Simulation summary

Within r2SCAN meta-GGA, tetragonal ordered Hf0.5Zr4.5In (P4/mmm) is found to have an imaginary part of the interband dielectric function at 3 eV of 14 and an imaginary part of the interband dielectric function at 5 eV of 7.2.